Computed values

| Crystal | Symmetry | System | Method | Remark | Result |
|---|---|---|---|---|---|
| GaP | - | +2.4% equibiaxial strain in (001), other strain components zero | GFN1-xTB (tight binding) | - | E_strain 11.84 meV atom⁻¹; mean in-plane stress σ_∥ (positive = tensile) 3.320 GPa |
| ordered W₀.₇₅Mo₀.₂₅Se₂ | Pmm2 | +3.6% [010] uniaxial strain, lateral dimensions fixed | GFN1-xTB (tight binding) | - | E_strain 4.717 meV atom⁻¹; longitudinal stress in uniaxial tension (+) or compression (−) 1.945 GPa |
| ZrSiS | P4/nmm | -0.5% biaxial strain in the (001) plane | MACE-MPA-0 (machine-learned potential) | - | E_strain 0.972 meV atom⁻¹; mean in-plane stress σ_∥ (positive = tensile) -1.847 GPa |
| Sr2ZrSnO6 | I4/m | +1.6% uniaxial strain along [001], other dimensions held | DFT (LDA) | - | E_strain 3.687 meV atom⁻¹; longitudinal stress in uniaxial tension (+) or compression (−) 5.407 GPa |
| GeSi₂O₆ | C222 | +2.4% (100) biaxial strain | DFT-r2SCAN | - | E_strain 9.400 meV atom⁻¹; mean in-plane stress σ_∥ (positive = tensile) 4.340 GPa |
| monoclinic InSe | - | +2.4% (001) biaxial strain | PET-MAD-S 1.6+D3(BJ) (machine-learned potential) | - | E_strain 5.992 meV atom⁻¹; mean in-plane stress σ_∥ (positive = tensile) 1.483 GPa |
| ScPb₂NbO₆ | Pmm2 | uniaxially strained by +0.5% along [010] | DFT-r2SCAN | - | E_strain 0.160 meV atom⁻¹; longitudinal stress in uniaxial tension (+) or compression (−) 0.850 GPa |
| Ag3In2Sn | P4/mmm | +2.25% uniaxial strain along [100] | DFT-PBEsol | doubtful | E_strain 1.340 meV atom⁻¹ |